Computed values

Within r²SCAN + T-matrix and Boltzmann transport, Si on Zr's site in monoclinic ZrO2 (P21/c) (neutral, Si relaxed off the site, 1e20 defects/cm³, averaged over directions) (remark: this method missed its lab check; the host's anharmonic force constants fit less well than usual) is found to have a lattice thermal conductivity at 300 K (with only the defect's mass change) of 10.5 W/(m K) and a lattice thermal conductivity at 300 K (with only the defect's force-constant change) of 8.38 W/(m K). Within HSE, Vac<sub>N</sub>-Fe<sub>Ga</sub> in wurtzite gallium mononitride (P6<sub>3</sub>mc) (lowest-energy configuration for each charge state) (remark: not checked against measurements) is found to have a change in formation energy at a hydrostatic volume change of -1.5% (charge -1, Fermi level at the valence band top) of -92 meV, a change in formation energy at a hydrostatic volume change of +1.5% (charge -1, Fermi level at the valence band top) of 76 meV, a change in formation energy at -2% biaxial strain in the (001) plane (charge -1, Fermi level at the valence band top) of -64 meV, a change in formation energy at +2% biaxial strain in the (001) plane (charge -1, Fermi level at the valence band top) of -194 meV, a change in formation energy at -1% strain under uniaxial stress along [100] in the most favourable orientation (charge -1, Fermi level at the valence band top) of -45 meV and a change in formation energy at +1% strain under uniaxial stress along [100] in the most favourable orientation (charge -1, Fermi level at the valence band top) of -44 meV. Within optB88-vdW//rev-vdW-DF2, the reaction PtCl2(CO)2* → PtCl(CO)2* + Cl* on Si-terminated PtSi(011) (axes b < a < c) precovered with 3.8 CH3 per nm² (periodic surface cell of 1.58 square nanometres) (remark: the same calculation in rev-vdW-DF2 missed its lab check on clean surfaces' barriers; only an estimate, as no saddle converged; further bonds break past the saddle) is found to have an energy of the transition state relative to the gas-phase reactant of -1.67 eV. Within r²SCAN+rVV10//rev-vdW-DF2, the reaction Si2Cl6* → 2 SiCl3* on Ni-terminated δ-Ni2Si(100) (axes b < a < c) precovered with 1.9 PF3 per nm² (periodic surface cell of 1.05 square nanometres) (remark: the same calculation in rev-vdW-DF2 missed its lab check on clean surfaces' barriers; close to its periodic image, so may depend on the cell's size; only an estimate, as no saddle converged; the clean surface's value is doubtful) is found to have an energy of the transition state less that on the clean surface, both relative to the gas of 0.11 eV. Within r²SCAN ΔSCF, Li on Zn's site next to interstitial H in zinc-blende ZnSe (F-43m) (charge 0, atom: Li with 3 Se at 2.39 to 2.40 Å, part of the defect) (remark: such values missed their lab check, which had only other elements) is found to have a core-level Li 1s binding-energy shift (relative to Li on Zn's site at charge -1) of 0.98 eV, an initial-state part of the Li 1s shift (relative to Li on Zn's site at charge -1) of 0.95 eV and a final-state (screening) part of the Li 1s shift (relative to Li on Zn's site at charge -1) of 0.03 eV. Within one-shot HSE06 on r²SCAN+rVV10 orbitals and geometries, an m-ZrO<sub>2</sub> (-111) slab in vacuum (P21/c, 6 cation layers) (bare, Hf_Zr doping, 1 per 44 Å² cell, dopants in the first subsurface cation layer) (remark: not checked against measurements; the k-mesh can miss a band edge) is found to have an ionisation energy (face near the dopants) of 7.61 eV, an ionisation energy (far face) of 7.59 eV, an electron affinity (face near the dopants) of 2.53 eV, an electron affinity (far face) of 2.51 eV and a calculated band gap (counting any surface states) of 5.09 eV. Within r²SCAN with a full core hole, an O atom (neighbours Ga at 1.86 Å (which has 4 O), In at 2.19 Å (6 O), In at 2.36 Å (6 O), In at 2.54 Å (6 O)) in non-crystalline In–Ga–Zn oxide with [In]:[Ga]:[Zn] = 3:2:1 (quenched structure 8, no defects, broadening of 1 eV, energy axis shifted so the ZnO peak matches experiment) (remark: not checked against measurements; a learned potential made the glass) is found to have a peak cross-section of the O K-edge absorption (1st of 3 peaks) of 0.97 Mb, a peak cross-section of the O K-edge absorption (2nd of 3 peaks) of 1.17 Mb and a peak cross-section of the O K-edge absorption (3rd of 3 peaks) of 0.39 Mb. Within r²SCAN+rVV10, Si<sub>2</sub>H<sub>6</sub> adsorbate on a substrate-free WS<sub>2</sub> monolayer (coverage 0.72 × 10¹⁴ cm⁻², molecular state) is found to have a shortest nonbonded distance from adsorbate Si to surface S of 3.67 Å, a largest change in Si-Si bond length on adsorption of 0.013 Å and a largest change in Si-H bond length on adsorption of 0.001 Å. Within TASK on r²SCAN geometries, MgZnO<sub>2</sub>, Pmc2₁ phase, with 3.12% of O replaced by F (1.3 × 10^21 cm^-3) (ordered alloy, periodic array of neutral dopants, site beside 2 Mg and 2 Zn, at the undoped r2SCAN lattice, site symmetry m, no spin-orbit coupling) (remark: not checked against measurements; another form is close in energy, and other methods may prefer it) is found to have a number of free electrons per dopant of 1. interstitial Ir in amorphous Si<sub>4</sub>O<sub>5</sub>N<sub>2</sub> (total charge -1, E<sub>F</sub> halfway between the band edges, sample mean over cells with the metal at each cell's lowest-energy site) was studied in HSE06 on r²SCAN geometries (remark: not checked against measurements; a learned potential made the glass), where its solution energy (against a free Ir atom) equals -3.54 eV. Within r²SCAN+rVV10, a short-circuited W(110)/Hf<sub>0.5</sub>Zr<sub>0.5</sub>O<sub>2</sub>(001)/W(110) capacitor with a polar Pca2_1 film (8 cation planes thick, ordered alloy, bcc W strained to fit the film, abrupt single-domain model, polarization counted from cubic fluorite, with Zr in place of all the outermost cations at its top interface, polarized toward the top interface, planes counted from the interface that the polarization points away from) (remark: not checked against measurements) is found to have a mean cation Bader charge in cation plane 1 of 2.45 e, a mean cation Bader charge in cation plane 2 of 2.67 e, a mean cation Bader charge in cation plane 3 of 2.67 e, a mean cation Bader charge in cation plane 4 of 2.67 e, a mean cation Bader charge in cation plane 5 of 2.67 e and a mean cation Bader charge in cation plane 6 of 2.67 e. Within optB88-vdW//rev-vdW-DF2, the reaction 1/2 [Cu(iPr-amd)]2(g) + 1/4 O2(g) → Cu(s) + CH3CH(CH3)NC(CH3)NC(CH3)CH3(g) + 1/2 H2O(g) (iPr-amd: N,N'-diisopropylacetamidinate) (remark: this method missed its lab check, putting depositions too far uphill) is found to have an electronic reaction energy of -0.64 eV, a reaction free energy with each gas at 1 bar (200 °C) of -1.45 eV, a reaction free energy with each gas at 1 bar (300 °C) of -1.61 eV and a reaction free energy with each gas at 1 bar (400 °C) of -1.77 eV. Rh<sub>In</sub> in IGZO (R3m) (ordered model, charge q = 0) was studied in PBEsol (partly with r²SCAN force constants) + T-matrix (remark: not checked against measurements; the real, disordered material conducts heat much less well), where its lowest resonant phonon-scattering frequency (sharp or broad, from the scattering phase shifts) equals 3.9 THz. Within r²SCAN+rVV10, initially bare In0.5Ga0.5As(110), after adsorbing 5.5 Cl per nm² (1.46 nm² cell) (remark: a rebuilt layer, which a real surface needn't reach; from a provisional projection; the alloy is an ordered stand-in) is found to have a mean ICOHP of the intact back bonds to As before the modification (lifted surface In bonded to 2 Cl of the added atoms) of -4.79 eV and a mean ICOHP of the intact back bonds to As after the modification (lifted surface In bonded to 2 Cl of the added atoms) of -4.13 eV. An O atom (bonded to 4 In; 3.62 Å from the defect) at an O vacancy holding one H (charge +1; as H on metal; the missing O was bonded to 3 In and 1 Ga; nearest metals Ga at 1.9 Å, In at 2.3 Å, In at 2.5 Å, In at 2.8 Å and In at 3.5 Å) in non-crystalline In–Ga–Zn oxide with [In]:[Ga]:[Zn] = 10:1:1 was studied in r²SCAN (remark: such values missed their lab check; a learned potential made the glass), where its quadrupole coupling C_Q of ¹⁷O equals 3.27 MHz and its field-gradient asymmetry η equals 0.68. Within optB88-vdW//rev-vdW-DF2, the HCOO adsorbate on the Ru(0001) slab with a pre-existing adlayer of 1.3 Cp rings/nm² (periodic surface cell of 1.59 square nanometres) (remark: the same calculation in rev-vdW-DF2 missed its lab check on clean surfaces; the clean surface's cell may differ in width) is found to have a change in adsorption energy from the clean surface (positive if weaker) of -0.18 eV. Within BEEF-vdW on rev-vdW-DF2 geometries, an ordered monolayer of the sulfonic acid C8H18O3S (R-SO3H → RSO3* + ½ H2, R = octyl) on clean Ag(111) (3.47 molecules/nm², 1 per cell) (remark: this kind of calculation missed its lab check; such changes were mostly too negative) is found to have a change in work function on coating of -0.62 eV. Within DD-PBE0 on HSE06 geometries, Si on Hf's site next to Ti on Hf's site in monoclinic HfO2 (P21/c) (charge -1, spin 1/2, about C1 symmetry, nucleus: O with 1 Si at 1.65 Å, 1 Ti at 2.02 Å and 1 Hf at 2.08 Å, 2.02 Å from the atom with the most spin) is found to have an isotropic ¹⁷O hyperfine coupling a of 2.64 MHz, an axial ¹⁷O hyperfine coupling b (A∥ = a + 2b) of -1.16 MHz, a quadrupole coupling eQVzz/h of ¹⁷O of 2.00 MHz and a net spin on the atom (in its Voronoi cell) of 0.007 electrons. Within TASK on r²SCAN+rVV10 geometries, Br-substituted γ-InSe (R3m, 6.25% Br on the Se site, 1.1×10²¹ cm⁻³) (bulk layered host, neutral dopant superlattice, site next to 3 In on the +z side of its layer, pristine r2SCAN+rVV10 lattice constants, dopant site symmetry 3m, without spin-orbit coupling) (remark: not checked against measurements; another form is close in energy, and other methods may prefer it; its carriers are neither clearly free nor bound) is found to have a shift of the valence band edge on doping (aligned at the host's cores) of -0.107 eV, a spectral weight kept by the valence band edge of 96 %, a share of the valence band edge on Br of 1.7 %, a spin splitting of the valence band edge (minority minus majority) of 0.030 eV, a shift of the conduction band edge on doping (aligned at the host's cores) of -0.040 eV and a spectral weight kept by the conduction band edge of 79 %. Within r²SCAN+rVV10, initially bare m-WO<sub>3</sub>(001) after substitution of 3.7 O/nm² by 2 Cl per O removed (in-plane supercell area: 1.08 nm2) is found to have a highest occupied level of the slab's upper half (relative to vacuum) of -8.10 eV and a lowest unoccupied level of the slab's upper half (relative to vacuum) of -6.53 eV. Within r²SCAN, oxygen vacancy with 2 incorporated hydrogen atoms near the interface of amorphous ZrO<sub>2</sub> on amorphous Al<sub>2</sub>O<sub>3</sub> (a-Al<sub>2</sub>O<sub>3</sub> side of interface 1, d = 0.1 Å) (remark: one site in one model; includes a wider rearrangement of the stack; a lower structure may be missing; not checked against measurements) is found to have a binding energy (positive if bound) relative to 2 free H atoms (charge +2 before and after) of 4.61 eV. An O atom (neighbours Ga at 1.85 Å (which has 5 O), Ga at 1.89 Å (4 O), Ga at 1.90 Å (5 O); 2.39 Å from the defect) at an O vacancy (charge +2; the missing O was bonded to 4 Ga; nearest metals Ga at 2.0 Å, Ga at 2.1 Å, Ga at 2.5 Å, Ga at 2.7 Å and Ga at 3.1 Å) in amorphous Ga<sub>2</sub>O<sub>3</sub> (a-Ga<sub>2</sub>O<sub>3</sub>) (broadening of 1 eV, energy axis shifted so the ZnO peak matches experiment) was studied in LAK with a full core hole on r²SCAN geometries (remark: not checked against measurements; a learned potential made the glass), where its peak cross-section of the O K-edge absorption (1st of 3 peaks) equals 1.34 Mb, its peak cross-section of the O K-edge absorption (2nd of 3 peaks) equals 0.95 Mb and its peak cross-section of the O K-edge absorption (3rd of 3 peaks) equals 0.45 Mb. Within HSE06 on r²SCAN+rVV10 geometries, polar Pca2₁ ZrO<sub>2</sub> with cation-site fractions of 6.25% Ca and 12.5% Ta (stress-free, one Zr<sub>26</sub>Ta<sub>4</sub>Ca<sub>2</sub>O<sub>64</sub> SQS, homogeneous ferroelectric reversal, oxygen shifting across the cation planes via the Pbcm phase) (remark: not checked against measurements) is found to have a switching barrier of 159.1 meV per formula unit. Within GGA-PBEsol, Al-doped ferroelectric ZrO<sub>2</sub> (Pca21, 12.5% cation substitution, 3.12% of O sites vacant for charge compensation) with dopants filling adjacent (001) cation planes one after another (Zr<sub>28</sub>Al<sub>4</sub>O<sub>62</sub> cell at zero stress, most favorable ferroelectric switching path found without constraints in 32 formula units) (remark: not checked against measurements; the polar phase is strongly distorted) is found to have a switching barrier of 55.4 meV per formula unit. Y diffusion via vacancies in trinickel silicide (Pm-3m) (substituting for Ni, as a complex with a vacant Ni site) was studied in r²SCAN (remark: this method missed its lab check), where its activation energy of diffusion at a fixed vacancy concentration equals 0.62 eV. Within rev-vdW-DF2, an ordered monolayer of the phosphonic acid C8H19O3P (R-PO(OH)2 → RPO3H* + H*, R = octyl, H* on a surface anion) on bare rutile GeO2(110) (2.8 molecules per nm², 1 per cell) (remark: sensitive to the slab's thickness) is found to have a number of gauche bonds in the tails of 0 per cell, a mean number of bonds to the surface of 2 per molecule and a mean bond length from the molecule's O to the surface's Ge of 1.98 Å. Within r²SCAN, P substituting for Si at the coincidence interface of C54 TiSi<sub>2</sub>(001) with Ti-terminated TiN(111) (lowest-energy site, 1.38 nm² per solute atom, 7:19 surface-cell supercell match, 4.2° in-plane twist, strain of -3.1% and -3.6% applied to TiN, a < b < c) (remark: an idealized interface, with no sites tried inside the TiN; may not be fully relaxed; the host has moments that may be an artifact; the interface was relaxed in a higher electronic state) is found to have a shortest P-Si distance from the solute of 2.38 Å, a shortest P-Ti distance from the solute of 2.39 Å and a Voronoi volume of the P solute of 13.9 Å³. Within r²SCAN, the rearranged defect that replaces one Si with C in palladium monosilicide (Pnma) is found to have a relaxation volume (192-site supercell) of -0.1 Å³, a distance from the defect atom to the nearest Si atom of 1.85 Å and a Bader charge of the C defect atom of -2.73 e. Within HSE06 on r²SCAN+rVV10 geometries, B1-phase ZnS with Cd occupying 50% of cation sites (unstressed, disorder represented by a single Zn<sub>24</sub>Cd<sub>24</sub>S<sub>48</sub> quasirandom cell) (remark: the same calculation in r2SCAN+rVV10 missed its lab check) is found to have an energy relative to the wurtzite phase of 415.4 meV per formula unit. Within a collision-limit estimate on CCSD(T)//PBE0-D3(BJ), the gas-phase reaction CuCp(PH3) → CuCp + PH3 (remark: not checked against measurements) is found to have a log10 of an upper bound on the high-pressure rate constant in s⁻¹ (200 °C) of -2.9, a log10 of an upper bound on the high-pressure rate constant in s⁻¹ (300 °C) of 0.7 and a log10 of an upper bound on the high-pressure rate constant in s⁻¹ (400 °C) of 3.2. Si–N bond scission in SiF<sub>3</sub>-NHCH<sub>3</sub>, a molecular model of SiCN, via acidic hydrolysis with H<sub>3</sub>O⁺ in water (3 additional explicit H₂O, etchant at 1 mol L⁻¹, associative reaction path) was studied in ωB97M-V/SMD//B3LYP-D4 (remark: this method missed its lab check; probably too high, as the hydronium must stay beside the bond; ωB97M-V's Si-N barriers are far below those from measured etch rates), where its Gibbs energy barrier at 25 °C (largest rise from the reactants or any minimum reached first, even off the path) equals 66.1 kJ/mol and its log10 of the Eyring rate per bond in s⁻¹ (25 °C, 1 mol/L of etchant) equals 1.2. Within r²SCAN+rVV10//rev-vdW-DF2, the dissociation of adsorbed BI<sub>3</sub> into adsorbed BI<sub>2</sub> and I on Mo(321) (remark: the same calculation in rev-vdW-DF2 missed its lab check; the saddle is mainly another motion than the bond's breaking; a reactant or product has no intact minimum; further bonds break past the saddle) is found to have an energy of the transition state relative to the gas-phase reactant of -2.46 eV.